Formula	Case	Theory	Remark	Isotropic ⁷⁵As hyperfine coupling a [MHz]	Axial ⁷⁵As hyperfine coupling b (A∥ = a + 2b) [MHz]
zinc-blende GaAs	Ga_As center, charge -1, spin 1/2, about C3v symmetry, nucleus: As with 4 Ga at 2.45 Å, 7.96 Å from the atom with the most spin, mean of 3 alike	r²SCAN on HSE06 geometries	the isotropic part lacks core polarization; in a test radical the isotropic part was over 25% off the all-electron value	6.99	3.50